Calculated properties

Formula & Symmetry & Theory & ΔH$_{f}$ [eV atom⁻¹] \\
\hline
Fe2Ni & P-3m1 & PBEsol & 0.1 \\